Computed values

[r2SCAN+SOC] tetragonal BaMnRuAs2 in I-4m2, no. 119: orbital magnetic moment of manganese with spins along c = 0.028 Bohr magnetons, orbital magnetic moment of ruthenium with spins along c = 0.052 Bohr magnetons, m_orb(Mn) for M ∥ a = 0.032 Bohr magnetons, m_orb(Ru) for M ∥ a = 0.031 Bohr magnetons, m_orb(As) for M ∥ a = 0.005 Bohr magnetons
[r2SCAN with HSE06 band edges] Sr2MgMoO6 in I4/m, Nb on Mo's site, in the growth that favours it most: formation energy E_f of the defect with charge 0 for a Fermi level at the top of the valence band = 1.29 eV, formation energy E_f of the defect with charge -1 for a Fermi level at the top of the valence band = 2.23 eV
[r2SCAN+rVV10] C2/c ZnSiO3(100) on P-3c1 Mg4Ta2O9(0001): interface dipole Δ = 1.18 eV
[r2SCAN] tetragonal Ca5Ge2P in I4/mcm, no. 140: average volume per atom = 26.0 Å^3/atom